PBEsol gives a copper atom occupying a palladium lattice site in PdAgZn2 [#123] (1/8 substitution) a density of states within about 0.4 eV of the Fermi level of 0.317 states/eV per atom. r2SCAN gives a neutral Ga vacancy in BaPtGa [P213] (24-atom cell) a density of states within about 0.4 eV of the Fermi level of 0.519 states/eV per atom. r2SCAN predicts that a silver atom occupying a palladium lattice site in Nb2Pd [#129] (1/8 substitution) has a density of states within about 0.4 eV of the Fermi level of 0.789 states/eV per atom. r2SCAN predicts that Hg substituting for Al in Au5Ag4Al [P4/mmm] (1 in 4) has a density of states within about 0.4 eV of the Fermi level of 0.261 states/eV per atom. r2SCAN gives a platinum atom occupying a titanium lattice site in beta-Ti3Au [#223] (1/24 substitution) a density of states within about 0.4 eV of the Fermi level of 0.927 states/eV per atom. r2SCAN+SOC predicts that LaY5As6 [C2/m] has a density of states within about 0.4 eV of the Fermi level of 0.085 states/eV per atom. MS-B86bl predicts that a neutral Ge vacancy (next to 8 Ge, 2 Nb, 1 Si and 3 Ti) in Ti3NbGe5Si3 [P2] (36-atom cell) has a density of states within about 0.4 eV of the Fermi level of 0.403 states/eV per atom. r2SCAN+SOC gives MgPd2 [Pnma] a density of states within about 0.4 eV of the Fermi level of 0.319 states/eV per atom. WC predicts that a neutral Ti vacancy in HfTiN2 [I41/amd] (32-atom cell) has a density of states within about 0.4 eV of the Fermi level of 0.353 states/eV per atom. r2SCAN gives PdF5 [#15] a density of states within about 0.4 eV of the Fermi level of 0.850 states/eV per atom. HSE03 predicts that Mn12Al23Tl [#38] (remark: not the ground state) has a density of states within about 0.4 eV of the Fermi level of 0.426 states/eV per atom, a spin polarisation near the Fermi level of -23.87 % and a largest spin moment on one atom of 3.599 μB. r2SCAN+rVV10 gives In substituting for Al (next to 6 Al and 6 Cu) in NiCu2Al2 [R3m] (1 in 14) a density of states within about 0.4 eV of the Fermi level of 0.475 states/eV per atom. PBEsol gives Zr4NiC3 [P63/mmc] a density of states within about 0.4 eV of the Fermi level of 0.317 states/eV per atom. HSE06 gives Zr2CuSi4 [Cmcm] a density of states within about 0.4 eV of the Fermi level of 0.222 states/eV per atom. r2SCAN predicts that Sr3Pd4Bi2Sb2 [#164] has a density of states within about 0.4 eV of the Fermi level of 0.322 states/eV per atom. r2SCAN predicts that a cadmium atom occupying a magnesium lattice site in half-Heusler MgNiSb [#216] (Cd doping level: 6.25%) has a density of states within about 0.4 eV of the Fermi level of 0.472 states/eV per atom. PBEsol gives SrRh2O6 [P-31m] a density of states within about 0.4 eV of the Fermi level of 0.756 states/eV per atom, a spin polarisation near the Fermi level of 1.48 % and a largest spin moment on one atom of 0.239 μB. HSE06 predicts that Pd2In3 [P-3m1] has a density of states within about 0.4 eV of the Fermi level of 0.232 states/eV per atom. LAK predicts that Rh4Ni2In2BC [#139] has a density of states within about 0.4 eV of the Fermi level of 0.402 states/eV per atom. TASK predicts that a sulfur atom occupying a phosphorus lattice site (next to 1 P and 3 Pd) in Pd3AuP8 [#148] (S doping level: 12.5%) has a density of states within about 0.4 eV of the Fermi level of 0.376 states/eV per atom. PBEsol gives a cadmium atom occupying a magnesium lattice site in MgLaCuGa2 [#119] (1/5 substitution) a density of states within about 0.4 eV of the Fermi level of 0.507 states/eV per atom. LDA gives ScNi4Cu [#216] a density of states within about 0.4 eV of the Fermi level of 0.975 states/eV per atom. HSE06 predicts that a zinc atom occupying a magnesium lattice site in Mg2In9Ga [#123] (1/4 substitution) has a density of states within about 0.4 eV of the Fermi level of 0.373 states/eV per atom. r2SCAN gives FePd6Zn5 [#12] a density of states within about 0.4 eV of the Fermi level of 0.346 states/eV per atom, a spin polarisation near the Fermi level of -32.66 % and a largest spin moment on one atom of 3.396 μB.